First-principles data

## trigonal NbWSe4 (space group P-3m1, trigonal), vanadium replacing W, 1 in 6
DFT (LDA) results
remark: doubtful: it includes the strain energy of another functional's geometry
substitutional energy: -0.49 eV

## monoclinic GeSi2O6 (space group C2, monoclinic), neutral vacancy on the Ge sublattice, 36-atom cell, from the pure elements
DFT-PBE results
remark: doubtful: it includes the strain energy of another functional's geometry
formation energy: 12.03 eV